Computed values

1. LaYSc2Zn2In2 in P-4m2: HSE06 (remark: doubtful: the cell and its end members may not have kept one structure) enthalpy of mixing ΔH_mix from the P42/mmc end members YScZnIn and LaScZnIn -4.667 meV/atom